Simulation summary

We ran HSE on diffusion of interstitial silver in α-quartz germanium oxide in P3₁21 (1+ charge state) and found that its ΔEm ([0 0 1] direction) is 0.15 eV.

We ran r²SCAN with HSE06 band edges on N vacancy in CaCuN in P42/mmc and found that its number of singly occupied orbitals in the +1 charge state is 0.00 and its number of singly occupied orbitals in the 0 charge state is 1.